Calculated properties

[r²SCANh] PbTi3O7 (space group P21/m): static dielectric constant κ = 48.0
[a thermal average over PBEsol's bands (fitted to HSE06's, with spin-orbit coupling)] ZrIrSb (space group F-43m, no. 216), carriers: holes: m*h,cond (HSE06 bands) = 0.579 m_e
[r²SCAN, for the best-conducting or the mean polarisation] half-Heusler MgPtSn: lowest plasmon excitation energy (polarization-averaged or polarized along the best-conducting direction) = 2.86 eV
[PBEsol+DMFT at 600 K with no U on the anions, paramagnetic, at long wavelengths] hematite (diiron trioxide), double counting: following, bands: pbesol, kelvin: 600, wavelength: 633: zero-frequency electronic refractive index n(0) within DMFT = 1.95 [measured: Fe2O3 (hematite, R-3c): refractive index = 3.04 (at 589.3 nm)]